compound	space group	system	method	remark	result
Ca1 Ge1 H2 O4	No. 122	-	HSE06@PBE	-	computed band gap 6.20 eV
InGaS2	P63mc	sheet, 1 layer	PBE+D3(BJ)	doubtful	electron affinity 4.55 eV